Calculated properties

Task: estimate the DFT-r2SCAN result for cubic V3Te(211) surface (Pm-3n, #223).
Answer: E_vac − EF 3.8 eV

Q: What does DFT-r2SCAN give for the (001) surface of YPd5As (P4/mmm)?
A: The E_vac − EF is 5.2 eV.

Task: estimate the DFT-r2SCAN result for Heusler Ni2MnSi(110) surface.
Answer: E_vac − EF 4.6 eV

Q: What does DFT-r2SCAN give for the (10-11) surface of Mo3N2 (R-3m)?
A: The E_vac − EF is 4.5 eV.